Calculated properties

[r²SCAN] magnesium nitride chloride (space group R-3m): formation energy = -1.4 eV/atom
[r2SCAN+rVV10] ScInTe2 (space group R-3m): formation energy = -1.0 eV/atom
[r²SCAN] Mg3N2 (space group Ia-3): formation energy = -0.9 eV/atom; vs measured: formation enthalpy -461.1 kJ/mol, or -0.9558 eV/atom (298 K)
[GGA-PBEsol] Sc6S5 (space group C2/m): formation energy = -1.9 eV/atom
[r²SCAN] Mg2PbF6 (space group P4/mmm): formation energy = -3.4 eV/atom
[r²SCAN] GaTa3N (space group Cmcm): formation energy = -0.7 eV/atom
[r²SCAN] BeSc2Si (space group P2_1/m): formation energy = -0.5 eV/atom
[r2SCAN+D4] carbon tetrafluoride (space group C2/c): formation energy = -2.0 eV/atom
[r²SCAN] AuLiS (space group Fddd): formation energy = -0.8 eV/atom
[rev-vdW-DF2] trigonal tellurium, spin polarization neglected: formation energy = 0.0 eV/atom; vs measured: Te (amorphous): formation enthalpy 2.7 kcal/mol (298 K, relative to crystalline Te)
[r²SCAN] Y2BaO2 (space group I4/mmm): formation energy = -2.5 eV/atom
[r²SCAN] Dy2Fe12Al5 (space group R3m): formation energy = -0.2 eV/atom
[r²SCAN] Mn2Pd5Zn (space group Pbam): formation energy = -0.5 eV/atom
[r²SCAN] rubidium calcium hydride (space group Pm-3m): formation energy = -0.5 eV/atom
[r2SCAN+rVV10] PdCrTe4 (space group P2/m): formation energy = -0.4 eV/atom
[r²SCAN] Ti3Si (space group P6_3/mmc): formation energy = -0.5 eV/atom
[r²SCAN] Na4RuO4 (space group I4/m): formation energy = -1.5 eV/atom
[HSE06+D3] C14H12N4S2F2 (space group P-1): formation energy = -0.1 eV/atom
[r²SCAN] GaNaK2As2 (space group Ibam): formation energy = -0.6 eV/atom
[r2SCAN+U] tetragonal perovskite potassium chromium trifluoride: formation energy = -2.9 eV/atom
[r²SCAN] RuYCaSrO6 (space group Pc): formation energy = -2.7 eV/atom
[r2SCAN+rVV10] Ag5Te4 (space group I4/m): formation energy = 0.0 eV/atom
[PBE0] TiV2O4 (space group Fd-3m): formation energy = -2.9 eV/atom
[r²SCAN] anti-ThCr2Si2-type BiGd2O2: formation energy = -2.9 eV/atom